First-principles data

Q: What does r²SCAN on HSE06 geometries give for the N_O–Ga_Si complex in alpha-quartz silica (charge -1, spin 1/2, about C1 symmetry, nucleus: O with 2 Si at 1.61 to 1.63 Å, 2.68 Å from the atom with the most spin)?
A: The nuclear quadrupole coupling constant of ¹⁷O is -4.88 MHz and the Voronoi atomic spin population ρ is 0.038 electrons.

Q: What does r²SCAN on HSE06 geometries give for the point defect Fe_Hf in monoclinic hafnium oxide (charge -1, spin 5/2, about C1 symmetry, nucleus: O with 3 Hf at 2.11 to 2.23 Å and 1 Fe at 2.20 Å, 2.2 Å from the atom with the most spin)?
A: The nuclear quadrupole coupling constant of ¹⁷O is -0.98 MHz and the Voronoi atomic spin population ρ is 0.082 electrons.

Task: estimate the r²SCAN on HSE06 geometries result for the point defect Al_i in alpha-alumina (charge 0, spin 1/2, about C3 symmetry, nucleus: O with 4 Al at 1.81 to 2.02 Å, 1.81 Å from the atom with the most spin, mean of 3 alike) (remark: the state is in doubt; the sign means little, as η is near 1).
Answer: nuclear quadrupole coupling constant of ¹⁷O -1.60 MHz